Simulation summary

With DFT-HSE06, we obtain for the (010) surface of CaNiAl (Pbcm) (11.2 Å film) (remark: doubtful: it includes the strain energy of another functional's geometry) a surface energy of 1.35 J/m2.
With DFT-r2SCAN, we obtain for a neutral cerium vacancy in IrCeSb (Pnma, #62) (24-atom cell, chemical potentials of the pure elements) a defect formation energy of 3.84 eV.
With PBEsol+D3(BJ), we obtain for MgB$_2$C$_2$ (001) (Pnnm, #58) (6.9-Å-thick slab) an ionization energy of 5.02 eV.
Calculations on Ga$_3$BN$_4$ (P$\bar{4}$3m, #215) with DD-r2SCANH yield a calculated band gap of 4.27 eV.